Calculated properties

amorphous InGaZnO4 quenched at 3 K/ps, In atom (neighbours O at 2.04, 2.11, 2.18, 2.21 and 2.23 Å; nearest metal Zn at 3.03 Å; 4.99 Å from the defect) at an O vacancy (charge +1; the missing O was bonded to 3 In; nearest metals In at 2.1 Å, In at 2.2 Å, In at 2.3 Å, Zn at 2.9 Å and Ga at 3.4 Å) by HSE06 on r2SCAN geometries (remark: not checked against measurements; a learned potential made the glass; this method's Ga and In couplings were 30 to 70% too small in two measured radicals; the isotropic part lacks core polarization; this form is never the stable one in HSE06) → isotropic part of the ¹¹⁵In hyperfine tensor 247 MHz, ¹¹⁵In HFCC (smallest-magnitude principal component) 240 MHz, principal ¹¹⁵In hyperfine coupling constant of intermediate magnitude 241 MHz, principal ¹¹⁵In hyperfine coupling constant of greatest magnitude 261 MHz